HSE06 ΔSCF on r²SCAN+rVV10 geometries run on (101) face of alpha-cristobalite SiO2 carrying 4.9 hydroxyls per square nanometre as single silanols, surface O atom (bonded to H, and to Si of the adsorbate; accepting an H bond from O, donating an H bond to O; 0.9 Å above the adsorbate-free surface's top heavy atom) beside reacted SiF2 (turned into F2HOSi (with OH from the slab, on Si)), θ = 0.61 nm⁻² (remark: its lab check passed, but had no case like this; other products may be lower) finished: core-level O 1s binding energy (from the vacuum level of the adsorbate-free surface, calibrated to one measured line) = 538.48 eV, core-level O 1s binding-energy shift (relative to the substrate's own line) = 0.53 eV